Computed values

When a neutral vacant K site (VK) (site 1 of 2) in LaK2RbI6 (No. 146) (30-atom cell) is calculated with SCAN+rVV10, the cell spin magnetic moment is 1 Bohr magnetons and the largest on-site spin moment is 0.128 Bohr magnetons.
We ran GGA-PBEsol on Hf4CuGa (P4/mcc) and found that its formation energy is -0.25 eV/atom.
When InPdTb (No. 189) is calculated with HISS, the net spin moment is 2.13 μB per atom.
When a neutral vacant Se site (Va_Se) (next to 1 V and 2 W) in a sheet of VMoWSe6 (27-atom cell) is calculated with GGA-PBEsol (remark: doubtful), the theoretical widest gap in the density of states around E_F is 0.349 eV.
When NiCoGe4 (No. 69) is calculated with BEEF-vdW, the average DOS within approximately ±0.4 eV of the Fermi level is 0.398 states/eV per atom.
We ran r²SCAN on InAsS3 (Immm) and found that its m_e* is 0.73 m₀.
We ran rSCAN on Sb substituting for Ag in hcp Ag (P63/mmc) (5.56% Sb) and found that its average DOS within approximately ±0.4 eV of the Fermi level is 0.276 states/eV per atom.
When Pd replacing Ir (PdIr) in Al4IrYSi2 (No. 123) (1 in 4) is calculated with r²SCAN, the average DOS within approximately ±0.4 eV of the Fermi level is 0.280 states/eV per atom.